| Formula | Symmetry | System | Theory | Remark | Relative energy (FM start = 0) [meV per V atom] |
|---|---|---|---|---|---|
| MgO6V2Zn | Amm2 | 120° spiral magnetic order | HSE06 hybrid DFT | doubtful: the k-mesh, or the interpolation on it, may be too coarse | -0.749 |